First-principles data

HSE06 + transition-state theory with a kT/h prefactor predicts that a Si dangling bond (backed by two Si and one O) near the interface of HfO2/SiO2 on Si(001) (0.6 Å into the Si from interface 1, the upper (001) face of Si against SiO2, total charge 0, reaction: Si-H + H′2 → Si-H′ + HH′) (remark: one path at one site in one model; more than one step, with one saddle converged; this method missed its lab check) has a log10(k_f/s⁻¹) with zero-point energy correction at 125 °C of -9.4, a log10(k_f/s⁻¹) with zero-point energy correction at 400 °C of -0.1, a log10 of the ZPE-corrected reverse rate constant in s⁻¹ at 125 °C of -15.5 and a log10 of the ZPE-corrected reverse rate constant in s⁻¹ at 400 °C of -3.6. PBEsol ΔSCF on r2SCAN+rVV10 geometries gives an N atom (bonded to 2 C and Si, and to Hf of the surface) of intact adsorbed SiMe3(NMe2) on bare m-HfO2(-111) surface (coverage 0.76 per nm²) (remark: not checked against measurements) a N 1s core-level shift relative to N bonded to 2 C and one Si in gas-phase SiMe3(NMe2) of 0.61 eV. r2SCAN gives P42/nmc tetragonal ZrO2, B on 6.25% of cation sites, compensating O vacancies on 1.56% of O sites (stress-free, one quasi-random Zr30B2O63 cell) (remark: the same calculation in r2SCAN+rVV10 missed its lab check; the tetragonal cell is distorted, and is tetragonal only on average) a mean static relative permittivity at constant strain of 30.3, a lowest eigenvalue of the clamped static dielectric tensor of 26.5, a middle principal static relative permittivity at fixed strain of 30.2 and a largest principal static relative permittivity ε^S of 34.2. r2SCAN predicts that an O atom (bonded to 3 In; 3.04 Å from the defect) at interstitial H (charge -1; as a hydroxyl; nearest metals In at 2.6 Å, In at 2.7 Å, In at 3.0 Å, Zn at 3.0 Å and In at 3.2 Å) in amorphous 4:2:3 indium-gallium-zinc oxide (remark: such values missed their lab check; a learned potential made the glass; metals trap two of the electrons, and in HSE06 such forms are almost never as stable as charge +1) has a ¹⁷O QCC (C_Q) of 5.67 MHz and an EFG tensor asymmetry of 0.28. r2SCAN gives interstitial H in amorphous InGaZnO4 (cooled at 270 K/ps) (charge 0, with H bonded to Zn at 1.79 Å, Zn at 1.97 Å, In at 2.30 Å, and 2.30 Å from the nearest O) (remark: a learned potential made the glass) a net charge on H by Bader partitioning of -0.22 e. rev-vdW-DF2 gives H diffusing outward at the Ir(111) surface (the most weakly bound atom of an adsorbed layer of 10.3 H atoms/nm² (6 per cell), with the others left on the surface, from its most stable site up to 2.15 Å deep to that on the surface) (remark: not checked against measurements; metastable, as a structure with another adatom moved lies lower; a lower route may have been missed; the saddle leads to a state with another adatom moved) an overall classical barrier height (ZPE excluded) of 0.03 eV, a ZPE-corrected barrier minus uncorrected barrier of -0.02 eV and a prefactor of the rate constant at 300 °C of 8.9e+12 s⁻¹. r2SCAN gives tetragonal (P42/nmc) Hf0.5Zr0.5O2 with Sb on 12.5% of the cation sites and compensating vacancies on 3.12% of the O sites (stress-free, one quasi-random Hf14Zr14Sb4O62 cell) (remark: the same calculation in r2SCAN+rVV10 missed its lab check; the tetragonal cell is distorted, and is tetragonal only on average) a total energy relative to the ferroelectric orthorhombic phase (Pca21) of -11.5 meV per formula unit. HISS gives the complex formed by B substituting for Si and a C vacancy in 4H-silicon carbide (on the hexagonal site of C and the quasi-cubic site of Si, net spin 0 μB at charge +1 and 1 μB at charge 0, in a metastable form at charge +1) (remark: this method missed its lab check) a (+1/0) CTL above the VBM of 2.43 eV and a (+1/0) CTL below the CBM of 1.25 eV. r2SCAN+rVV10 gives the 180° DW on (11-20) in wurtzite-type AgI (the armchair inversion boundary, at -3% biaxial strain across the polar axis) (remark: not checked against measurements; the cell's two walls may interact; a lower form on the path isn't counted) a wall energy of -2.2 mJ/m², a ΔE‡ for a one-step displacement of the whole domain wall, per wall area of 37.2 mJ/m² and a threshold field for barrier-free displacement of the whole domain wall at 0 K of 33 MV/cm. ωB97M-V/SMD//B3LYP-D4 with 12 explicit outer waters predicts that [Zr(CO3)(OH)2(H2O)3] in water (pentagonal bipyramidal, singlet, ligand bound by 2 O; ligand, in any protonation state: carbonate) has a total IAO charge on the outer water molecules of 0.23 e. PBE0-D3(BJ) gives the gas-phase reaction TiCp(NMe2)3 + NH3 → TiCp(NH2)(NMe2)2 + HNMe2 (remark: not checked against measurements; the barrier from the reactants' complex may be much higher) an apparent enthalpy barrier of the single step at 298 K, relative to infinitely separated reactants of 64.1 kJ mol⁻¹ and an activation entropy ΔS‡ at 298 K and 1 bar, elementary step, referenced to the isolated reactants of -181 J/(mol K). transition-state theory on optB88-vdW//r2SCAN+rVV10 (no better than guessing on published processes) gives the initial uptake of tricarbonyl(trimethylenemethane)ruthenium after the inhibitor aniline (100 Pa; a full layer wherever it stays) on bare Pt(111) versus amorphous SiO2 with 4.1 OH per nm² (precursor at 10 Pa) (remark: r2SCAN+rVV10 missed its lab check on sticking probabilities; first steps on ideal surfaces, not a film's selectivity; one patch of a glass that a learned potential made; the limits are for a further step that takes 1 s or no time; the reference surface relaxed to a lower form; the slab has a lower form; this approach missed its lab check on selectivity) a lower bound on log10(r_uptake on Pt(111) / r_uptake on SiO2) at 250 °C of 4.7, a lower bound on log10(r_uptake on Pt(111) / r_uptake on SiO2) at 350 °C of 4.8, a log10(uptake rate on Pt(111) / uptake rate on SiO2) at 250 °C, upper limit of 6.9 and a log10(uptake rate on Pt(111) / uptake rate on SiO2) at 350 °C, upper limit of 8.7. LAK on r2SCAN geometries predicts that an O atom (bonded to 3 In; 2.75 Å from the defect) at an O vacancy holding two H (charge 0; as two H on metals; the missing O was bonded to 4 In; nearest metals In at 1.8 Å, In at 2.4 Å, In at 2.5 Å, In at 3.1 Å and In at 3.7 Å) in amorphous In2O3 (remark: such values missed their lab check; a learned potential made the glass) has a ¹⁷O QCC (C_Q) of 4.35 MHz. PBEsol on r2SCAN+rVV10 geometries gives (Al, Mo) co-doped anatase TiO2 (2 Al_Ti + 1 Mo_Ti in 16 f.u.) (lowest arrangement found, stress-free, space group P-4m2, the ideal anatase cell's axes a ≤ b) (remark: not checked against measurements) a mean Born effective charge Z*_aa of Ti of 6.36 e, an average Born dynamical charge of Ti along b of 6.36 e, a Born effective charge along c averaged over all Ti ions of 5.51 e, a mean Born effective charge Z*_aa of Al of 3.97 e, an average Born dynamical charge of Al along b of 3.97 e and a Born effective charge along c averaged over all Al ions of 3.48 e. r2SCAN+rVV10 gives the reaction Al-N + HCl → Al-Cl + H-N of one molecule with one Al-N bond in amorphous AlN (at one 1.86 Å bond picked for a low transition state and for a low product, with the attacked Al bonded to 4 N, and the leaving N to 4 Al at angles of 86°, 107° and 162° to the bond, before the molecule comes) (remark: a learned potential made the glass) a q_Bader(attacked Al) of 2.39 e and an atoms-in-molecules (AIM) net charge of the leaving nitrogen of -2.41 e. r2SCAN+rVV10 predicts that Ga0.75Sc0.25N in the flat-layer P6_3/mmc-type hexagonal structure (planarity imposed), 16.7% of cation sites occupied by Gd (stress-free, one quasi-random Ga28Sc12Gd8N48 cell) has a mean Bader charge on Ga atoms of 1.63 e, a mean Bader charge on Gd atoms of 1.88 e, a mean Bader charge on Sc atoms of 1.90 e and a mean Bader charge on N atoms of -1.74 e. RPBE//r2SCAN+rVV10 predicts that the etch step CCl4(g) → CCl3 (on 3 Cu) + Cl (on 3 Cu), where the CCl3 is held only through its Cl, with no bond from its C to the surface (CCl4 breaking its C-Cl bond) on bare Cu(111) (0.88 nm² cell) (remark: not checked against measurements; a far lower form of the product probably exists) has an energy change from the separated reactants to the product of 0.23 eV. harmonic transition-state theory on optB88-vdW//rev-vdW-DF2 gives Ti–F bond cleavage (TiF* → Ti* + F*) on Si-terminated C49-TiSi2(021) in the a < c < b axis setting (remark: the same calculation in rev-vdW-DF2 missed its lab check on barriers) a lg(k_fwd/s⁻¹) at 200 °C of 1.1, a lg(k_fwd/s⁻¹) at 300 °C of 3.1, a lg(k_fwd/s⁻¹) at 400 °C of 4.4 and a log10 of the reverse reaction rate per site in s⁻¹ at unit coverages and 300 °C of 11.6. r2SCAN predicts that a Zn atom (bonded to 4 O; 3.75 Å from the defect) at an O vacancy holding one H (charge -1; as H on metal; the missing O was bonded to 1 In, 1 Ga and 1 Zn; nearest metals Ga at 1.7 Å, In at 2.1 Å, Zn at 2.5 Å, Ga at 2.9 Å and Ga at 3.1 Å) in amorphous In-Ga-Zn oxide (In:Ga:Zn = 1:2:1) (remark: not checked against measurements; a learned potential made the glass; it may ionize in a larger cell; metals trap two of the electrons, and in HSE06 such forms are almost never as stable as charge +1; without the cell's charged background, about 0.2 eV higher per unit of positive charge; with the core hole its sign may differ) has a ΔE_B(Zn 1s, initial state) with respect to the pristine-film Zn average of -0.15 eV and a defect-induced initial-state shift in the Zn 1s binding energy of the same atom of 0.05 eV. PBEsol gives polar Pca2₁ HfO2 with cation-site fractions of 6.25% Lu and 6.25% Ta (stress-free, one quasi-random Hf28Lu2Ta2O64 cell, single domain, axis 1 the long one and 3 along the polarization as counted from fluorite) (remark: not checked against measurements) a stiffness matrix element C44 of 89 GPa, a stiffness matrix element C55 of 90 GPa and a stiffness matrix element C66 of 131 GPa. optB88-vdW//rev-vdW-DF2 predicts that Si(CH3)(OCH(CH2N(CH3)2)(CH3)) adsorbed on Ni(111) (remark: the same calculation in rev-vdW-DF2 missed its lab check) has a formation energy, gas references CH4, SiH4, H2O, NH3 and H2 of 1.65 eV. r2SCAN+rVV10 gives one NO molecule in OSG (SiCOH) with two methyl groups per three Si atoms (modeled as Si27C18O45H54) (at one cell's bottleneck, centred 1.68 Å from the nearest atom of the undisturbed glass, closest contact N to H 2.51 Å) (remark: not checked against measurements; the glass is a bond-switching model; the search can miss sites where the gas takes an electron or reacts; one of the path's saddles is unconfirmed, so the barrier may be too low; the top is approximate, as no saddle converged) a gas permeation barrier, taken as the maximum insertion energy along the easiest path through the glass with respect to the free gas of -0.03 eV, a percolation barrier for diffusion through the glass, measured from the deepest site of 0.30 eV and a ZPE correction to the permeation barrier of 0.02 eV. RPBE gives the C11b MoSi2(110) / 7.1 F atoms per nm² / C11b MoSi2(110) junction (listed from the bottom up, close-packed rows parallel) (remark: the same calculation in r2SCAN missed its lab check; an idealized interface; the parted faces rebuild; a lower structure may exist) a lowest work of separation over all cuts of 1.52 J/m². transition-state theory on rev-vdW-DF2//r2SCAN+rVV10 predicts that MoCl5 adsorbed on a full inhibitor layer of acetylacetone (enol) (bound by Hacac + NH2* → C5H7O2* + NH3; 3.4 per nm²), less one molecule per cell, on amorphous Si3N4 with 4.3 NH2 and 4.3 NH per nm² (1.16 nm² cell) (remark: not checked against measurements; one patch of a glass that a learned potential made; the slab has a lower form; with estimated vibrations) has an Arrhenius desorption activation energy of the intact molecule at 400 °C of 1.32 eV, a log10(k_des/s⁻¹) for molecular desorption at 250 °C of 6.3, a log10(k_des/s⁻¹) for molecular desorption at 400 °C of 9.2 and a log10(k_des/s⁻¹) for molecular desorption at 550 °C of 11.0.